compound; space group; system; functional; remark; result
ordered WS1.5Se0.5; P2_1/m, no. 11; freestanding sheet, 1 monolayer; LDA; -; calculated energy band gap 1.77 eV
La8Ge5Te; I-4, no. 82; -; rMS-RPBEl; -; average DOS within approximately ±0.4 eV of the Fermi level 0.696 states/eV per atom
Ir2TaTi; P4/mmm, no. 123; neutral iridium-on-titanium antisite defect (Ir(Ti)), 32-atom cell, chemical potentials of the pure elements; r²SCAN; doubtful; ΔEf 0.56 eV
Zn2Au2MgSr; P-3m1, no. 164; -; GGA-PBEsol; -; "C33 76.89 GPa; C44 19.90 GPa; isotropic Poisson ratio (VRH) 0.318; polycrystalline P-wave velocity 3.465 km s⁻¹; isotropic aggregate VS 1.792 km s⁻¹; Debye temperature from elastic wave velocities 218.0 K"
ThZrN2I2; P4mm; -; TASK; -; average electron effective mass 2.09 m_0
Zn4Ag; Immm, no. 71; (0 0 1) surface, film thickness 6.8 Å; PET-OMat-S (machine-learned potential); -; surface energy γ 0.92 J/m²
Be2Hf; P6/mmm; (11-20) surface, 15.1 Å film; r²SCAN; -; average DOS within approximately ±0.2 eV of the Fermi level 0.742 states/eV per atom
La2NiS; Cmcm; neutral La vacancy (7-fold site), 32-atom cell; r²SCAN; -; average DOS within approximately ±0.4 eV of the Fermi level 0.700 states/eV per atom
MgScAu2Si2; Amm2; Ge substituting for Si, 1 in 8; HSE12; -; average DOS within approximately ±0.4 eV of the Fermi level 0.236 states/eV per atom
MnYMg14; P-6m2, no. 187; neutral manganese-on-magnesium antisite defect (Mn(Mg)) (next to 12 Mg), 32-atom cell, chemical potentials of the pure elements; GGA-PBEsol; -; ΔEf 1.18 eV
ordered ScIn0.5Ga2Al0.5As4; Pm, no. 6; -; M06-HF; -; calculated energy band gap 5.74 eV
Nb2NiS4Se2; C2/m, no. 12; -; HISS+SOC; -; calculated energy band gap 0.00 eV
TaNbMo2S8; Pmm2; -; OFR2; -; average DOS within approximately ±0.4 eV of the Fermi level 0.366 states/eV per atom
Sn2Ni4Ca; I4/mcm, no. 140; platinum substituting for nickel (Pt(Ni)), 1 out of 16; HSE; -; average DOS within approximately ±0.4 eV of the Fermi level 0.377 states/eV per atom
SiN2; Pa-3; Ru substituting for Si, 1 in 16; GGA-PBEsol; -; substitution energy E_sub 5.41 eV
CaMg5As4; P-3m1; (11-20) surface, 6.4 Å film; HISS; -; electron affinity 3.55 eV